r2SCAN on HSE06 geometries run on 4H-SiC, complex formed by the Si vacancy and a N substitutional on C, 4H polytype, charge 0, spin 3/2, on the hexagonal site of C and the quasi-cubic site of Si, about Cs symmetry (remark: a state with opposed spins is lower; not HSE06's ground state) finished: net spin on all the C atoms = 2.81 electrons, net spin on all the N atoms = 0.06 electrons, net spin on all the Si atoms = 0.14 electrons
DD-PBE0 on HSE06 geometries run on monoclinic HfO₂ (P2₁/c, #14), complex formed by a N substitutional on O and a C substitutional on O, charge 0, spin 1/2, on the O site with 4 Hf at a mean 2.20 Å and the O site with 3 Hf at a mean 2.08 Å, about C1 symmetry (remark: this charge is never the stable one) finished: net spin on all the C atoms = 0.59 electrons, net spin on all the Hf atoms = 0.12 electrons, net spin on all the N atoms = 0.16 electrons, net spin on all the O atoms = 0.14 electrons
r2SCAN on HSE06 geometries run on beta-Si₃N₄, complex formed by a C substitutional on Si and a C substitutional on N, charge 0, spin 1/2, on the N site with 3 Si at a mean 1.73 Å, about Cs symmetry finished: net spin on all the C atoms = 0.74 electrons, net spin on all the N atoms = 0.23 electrons, net spin on all the Si atoms = 0.04 electrons
HSE06 run on alpha-quartz SiO2 (P3221), C on O's site next to interstitial Cu, charge +1, spin 1, about C1 symmetry (remark: the ground state is unsure) finished: net spin on all the C atoms = 1.14 electrons, net spin on all the Cu atoms = 0.54 electrons, net spin on all the O atoms = 0.25 electrons, net spin on all the Si atoms = 0.07 electrons
r2SCAN on HSE06 geometries run on HfZrO4 (Pc), C on O's site next to a vacancy of O, polar orthorhombic phase, Hf and Zr in alternate (001) planes, charge +1, spin 1/2, on the O site with 2 Hf and 2 Zr at a mean 2.19 Å and the O site with 2 Hf and 2 Zr at a mean 2.19 Å, about C1 symmetry (remark: this charge is never the stable one) finished: net spin on all the C atoms = 0.68 electrons, net spin on all the Hf atoms = 0.02 electrons, net spin on all the O atoms = 0.21 electrons, net spin on all the Zr atoms = 0.09 electrons
DD-PBE0 on HSE06 geometries run on cubic diamond (C), O-vacancy complex, charge -1, spin 3/2, about Cs symmetry (remark: the ground state is unsure) finished: net spin on all the C atoms = 2.87 electrons, net spin on all the O atoms = 0.14 electrons
HSE06 run on Si, complex formed by interstitial C and C on a lattice site, charge -1, spin 1/2, about C2v symmetry finished: net spin on all the C atoms = 0.63 electrons, net spin on all the Si atoms = 0.37 electrons